At the DFT-PBEsol level, polar Pca2₁ ZrO2 containing Ho on 6.25% of cation sites together with compensating O-site vacancies on 1.56% of O sites (stress-free, one quasi-random Zr30Ho2O63 cell, uniform polarization reversal with oxygen crossing the cation planes, through Pbcm) (remark: the same calculation in r2SCAN+rVV10 missed its lab check; real films switch at far lower fields) shows a homogeneous-switching coercive field from the path's steepest slope, forward of 15.7 MV/cm and an intrinsic coercive field from the maximum slope of the switching path, backward of 14.7 MV/cm.
At the PBE0-D3(BJ)//ωB97X-D3(BJ) level, the gas-phase ligand exchange Ru(CH2CHCH2)2(1,5-cyclooctadiene) + BH3 → RuH(CH2CHCH2)(1,5-cyclooctadiene) + BH2CH2CHCH2 (cod: 1,5-cyclooctadiene) (remark: not checked against measurements; one step's saddle wasn't found in DFT) shows a H(TS) − ΣH(isolated starting reactants) at 298 K for step 1 of 2 on the singlet path of 30.2 kJ/mol.